decomposition of surface-bound CH3C(CH2)O to surface-bound CH3C(CH)O and hydrogen adatom on Cu(111) | RPBE//rev-vdW-DF2 | reaction barrier measured from the adsorbed reactant: 1.14 eV
H-covered Si(001)-(2×1) with unrebonded SB step edges, apart from the reacting sites, reaction SiH2Cl2(g) → SiH2Cl* + Cl* (dissociative adsorption) at two neighbouring atoms of a step's edge (bare Si and bare Si), 4.73 nm² simulation cell | r²SCAN+rVV10 | zero-point vibrational energy (ZPVE) correction to the barrier height, measured from the adsorbed state: -0.02 eV | ΔZPE of the transition state relative to the separated reactants: -0.01 eV | ΔZPE_ads before reaction: 0.02 eV | change in the product's energy relative to the separated reactants on including ZPE: 0.03 eV
a-SiO2 slab with 4.1 OH per nm² following Mo(CO)6 → Mo(CO)5(ads) + CO(g), reaction Mo(CO)5* + H2 → Mo(CO)4(H2)* + CO, 1.45 nm² periodic slab model | r²SCAN+rVV10 (remark: not checked against measurements; a higher saddle may lie on the way; an unconfirmed saddle; one patch of a glass that a learned potential made; the slab has a lower form) | activation energy from the adsorbed state: 1.15 eV | transition-state energy relative to the separated reactants: 1.08 eV
otherwise adsorbate-free Si(001) 2×1 surface with one Ge atom in the subsurface directly under the adsorption site, reaction SiH2Cl* → SiHCl* + H* (decomposition of an adsorbed fragment; the group's H moves to a surface Si atom that is three or more bonds from its site, and its Si atom bonds to a surface Si atom that is two bonds from its site) at the two atoms of one dimer (Si-SiH2Cl and Si-Cl), 2.36 nm² simulation cell | r²SCAN+rVV10 (remark: not checked against measurements; a bare dimer is flat rather than buckled in some state) | reaction energy (negative = exothermic): -0.72 eV | reaction energy for forming the product at the most favorable site found: -0.94 eV